| Formula | Symmetry | Case | Theory | Result |
|---|---|---|---|---|
| monoclinic La2Ni4Sb2CN | #12 | +1.5% uniaxial strain along [010] | HSE03 | calculated band gap 0.00 eV |
| orthorhombic CdZr3O | #63 | - | r²SCAN+D3(BJ)-ATM | energy of formation -1.25 eV per atom |